With r2SCAN, we obtain for ScPt$_2$Cd (space group No. 225) a formation energy of -0.9 eV per atom.
Calculations on the (010) Zr$_4$ON$_3$ surface (space group No. 65) with r2SCAN yield a surface energy of 1.6 J/m².
With r2SCAN, we obtain for ThPt$_3$ (space group No. 194) a volume of 19 Å³ per atom.
With r2SCAN, we obtain for the (010) surface of LaPtIn2 (space group Cmcm) a surface energy of 0.9 J/m².
Calculations on the (0001) surface of Ca4Sn3Te7 (space group R-3m) with r2SCAN+rVV10 yield an ionization energy of 4.5 eV.
With self-consistent phonons (a learned potential corrected by r2SCAN, on DFT's structure as the potential relaxed it when warm), we obtain for Nd3YAl4O12 (space group R-3c) (temperature: 1000) a lowest static frequency in the superlattice at 1000 K by SCPH in a potential corrected to r2SCAN of 53 cm⁻¹, a static frequency of the softest mode that doubles the cell at 1000 K by SCPH in a potential corrected to r2SCAN of 71 cm⁻¹, a static frequency of the lowest optical mode at Γ at 1000 K by SCPH in a potential corrected to r2SCAN of 53 cm⁻¹, an anharmonicity σ, with zero-point motion, at 1000 K by SCPH in a potential corrected to r2SCAN of 0.33, a volume at 1000 K by SCPH in a potential corrected to r2SCAN of 10.82 Å³ per atom and a vibrational free energy at 1000 K by SCPH in a potential corrected to r2SCAN of -182.8 meV per atom.
With r2SCAN+U+rVV10, we obtain for the (10-14) surface of CaNi(CO3)2 (space group R-3) an ionization energy of 6.3 eV.
With r2SCAN, we obtain for Nb$_3$Ir$_2$SnO (space group No. 227) a bulk modulus of 228 GPa.
With an optimally tuned hybrid with spin-orbit coupling, we obtain for BiSc$_2$SbO$_8$ (space group No. 3) a computed band gap of 3.8 eV.
Calculations on RbScTeS (space group R-3m) with r2SCAN+rVV10 yield a volume of 29 Å³ per atom.
With PBEsol, we obtain for Ba$_3$Fe$_2$TeO$_9$ (space group No. 194) (remark: the magnetic order is undecided) a largest atomic moment of 3.42 μB and a magnetisation of 0.00 T.
Calculations on the (110) TiFeOs$_2$Al$_2$ surface (space group No. 65) with r2SCAN yield a work function of 4.3 eV.